Calculated properties

When (SF3)(BF4) (space group Pnma) (element: S) is calculated with BSE on r2SCAN, the redshift of the first sulfur K-edge peak from the conduction band onset by the Bethe-Salpeter equation is 7.6 eV and the S K-edge linear dichroism is 2.02 Mb.